Fe2GeSi (space group P21) by MACE-MPA-0 (machine-learned potential) → wavenumber of the lowest-lying optical phonon at the Brillouin zone centre (negative if imaginary) 137.4 1/cm
Mg₃In₂SiO₈ (space group P1, no. 1), neutral vacancy on the In sublattice (V_In) (site 1 of 2), 28-atom cell, from the pure elements by MACE-MPA-0+D3(BJ) (machine-learned potential) → formation energy E_f 8.33 eV
ordered MoS₁.₂₅Te₀.₂₅Se₀.₅ (space group Pm, no. 6) by DFT-PBEsol → calculated band-gap energy 0.40 eV
TiSi₃C₄ (space group P3m1, no. 156) by DFT-r2SCAN → cell length a 3.126 Å, c-axis length 10.40 Å, ρ_calc 3.398 g/cm3, average nearest-neighbor distance ⟨dNN⟩ 1.906 Å, shortest interatomic distance 1.879 Å
TaNb5N6 (space group R32) by MACE-MPA-0 (machine-learned potential) → C44 134.4 GPa, ν_VRH 0.310
Hf3ZrSe8 (space group P-3m1) by PBE+D3(BJ) → calculated band-gap energy 0.18 eV
PtPd₃Te₄Se₄ (space group P3m1, no. 156) by DFT-PBE → density of states within about 0.4 eV of the Fermi energy 0.412 states/eV per atom
MgTiB₄ (space group P6/mmm, no. 191), C at the B position (C_B), 25% C by DFT-PBEsol → density of states within about 0.4 eV of the Fermi energy 0.248 states/eV per atom